Q: What does r2SCAN meta-GGA give for ScNi3Zn2 in P6/mmm?
A: The states at the Fermi level is 0.58 per eV per atom.

Q: What does r2SCAN meta-GGA give for Mg2Rh5B4 in Fmmm?
A: The states at the Fermi level is 0.38 per eV per atom.

Task: estimate the r2SCAN meta-GGA result for In15Bi in P-6m2.
Answer: states at the Fermi level 0.47 per eV per atom

Q: What does r2SCAN meta-GGA give for Cr3Se8 in R-3?
A: The states at the Fermi level is 0.026 per eV per atom.

Task: estimate the r2SCAN meta-GGA result for Ag8VS6 in Pmn2_1.
Answer: states at the Fermi level 0.11 per eV per atom

Q: What does r2SCAN meta-GGA give for ZrCo2Al5 in I4/mmm?
A: The states at the Fermi level is 0.40 per eV per atom.

Q: What does r2SCAN meta-GGA give for CrCo2ZnN in P4/mmm?
A: The states at the Fermi level is 0.46 per eV per atom.

Q: What does r2SCAN meta-GGA give for Pd3Ge in Cmcm?
A: The states at the Fermi level is 0.46 per eV per atom.